Formula; Space group; Theory; Remark; Formation energy per atom [eV per atom]
hexagonal TaVSi4; P6_222, no. 180; DFT (r2SCAN); -; -0.43
rhombohedral LiSbBr4; R-3m, no. 166; vdW-DF-C09; -; -1.03
HgSnSTe; Amm2; PET-OMat-S (machine-learned potential); doubtful: it includes the strain energy of another functional's geometry; -0.13
trigonal Hf2SSe2Te; P3m1, no. 156; optB86b-vdW; doubtful: it includes the strain energy of another functional's geometry; -1.31